When Al_i in amorphous Ge2As3Se5 (Fermi level at mid-gap) is calculated with r2SCAN+rVV10 on r2SCAN geometries (remark: not checked against measurements; a learned potential made the glass; the guest binds to a flaw of the glass in some cells), the most stable charge state is 1 e.
We ran HSE06 on r2SCAN geometries on an extra Ir atom in amorphous AlN (Fermi level at mid-gap) (remark: not checked against measurements; a learned potential made the glass) and found that its most stable charge state is 0.00 e.
We ran PBEsol on r2SCAN geometries on In_i in amorphous Ga2O3 (Fermi level at mid-gap) (remark: not checked against measurements; a learned potential made the glass) and found that its most stable charge state is 3 e.
We ran HSE06 on r2SCAN geometries on substitutional Be on the Si site at the C core of the Lomer edge dislocation in silicon carbide in #216 (Burgers vector 1/2⟨110⟩, line along ⟨110⟩, glide plane (001), core structure: 5/7 ring, one defect per 12.3 Å of line) (remark: not checked against measurements; the crystal between the cell's cores is strongly sheared) and found that its ground-state charge of the core-segregated defect with EF at the middle of the band gap is 0.00 e, its lowest-formation-energy charge state in the bulk crystal, EF at midgap is -1 e, its core-site defect level (+1/0) above bulk Ev is 0.51 eV, its core-site defect level (0/-2) above bulk Ev is 1.27 eV, its charge transition level ε(0/-1) in the bulk, relative to the VBM is 0.25 eV and its charge transition level ε(-1/-2) in the bulk, relative to the VBM is 1.24 eV.
We ran DD-PBE0 on r2SCAN geometries on Zn_i in amorphous Zr2Al2O7 (Fermi level at mid-gap) (remark: not checked against measurements; a learned potential made the glass) and found that its most stable charge state is 2 e.
We ran HSE06 on r2SCAN geometries on Pt_Si at the 90° Shockley partial in silicon in #227 (Burgers vector 1/6⟨112⟩, line along ⟨110⟩, glide plane (111), core structure: glide set, with the single-period reconstruction, one defect per 15.4 Å of line) (remark: not checked against measurements) and found that its ground-state charge of the core-segregated defect with EF at the middle of the band gap is 0.00 e, its lowest-formation-energy charge state in the bulk crystal, EF at midgap is 0.00 e, its core-site defect level (0/-1) above bulk Ev is 0.88 eV, its charge transition level ε(+2/+1) in the bulk, relative to the VBM is 0.07 eV, its charge transition level ε(+1/0) in the bulk, relative to the VBM is 0.35 eV and its charge transition level ε(0/-1) in the bulk, relative to the VBM is 0.88 eV.
We ran HSE06 on r2SCAN geometries on S substituting for Ge at the Lomer dislocation in germanium in #227 (Burgers vector 1/2⟨110⟩, line along ⟨110⟩, glide plane (001), core structure: 5/7 ring, one defect per 16.1 Å of line) (remark: not checked against measurements; an electronic state is unsure; the crystal between the cell's cores is strongly sheared) and found that its ground-state charge of the core-segregated defect, Fermi level 12% of the gap above the valence band edge is 2 e, its equilibrium charge state q in the bulk for EF = E_VBM + 12% of Eg is 2 e, its charge transition level ε(+2/+1) in the bulk, relative to the VBM is 0.33 eV and its charge transition level ε(+1/0) in the bulk, relative to the VBM is 0.44 eV.
When an extra La atom in amorphous Nb2O5 (Fermi level at mid-gap) is calculated with PBEsol on r2SCAN geometries (remark: not checked against measurements; a learned potential made the glass), the most stable charge state is 3 e.
We ran DD-PBE0 on r2SCAN geometries on Fe_i in amorphous Si3N4 (Fermi level at mid-gap) (remark: not checked against measurements; a learned potential made the glass; the guest binds to a flaw of the glass in some cells) and found that its most stable charge state is 1 e.
We ran DD-PBE0 on r2SCAN geometries on Rh_i in amorphous In2O3 (Fermi level at mid-gap) (remark: not checked against measurements; a learned potential made the glass; charge or spin leaves the guest in some cells; an electronic state is unsure) and found that its most stable charge state is 3 e.
We ran r2SCAN+rVV10 on r2SCAN geometries on Tl_i in amorphous Al2O3 (Fermi level at mid-gap) (remark: not checked against measurements; a learned potential made the glass) and found that its most stable charge state is 1 e.
We ran DD-PBE0 on r2SCAN geometries on an extra Ni atom in amorphous Nb2O5 (Fermi level at mid-gap) (remark: not checked against measurements; a learned potential made the glass) and found that its most stable charge state is 2 e.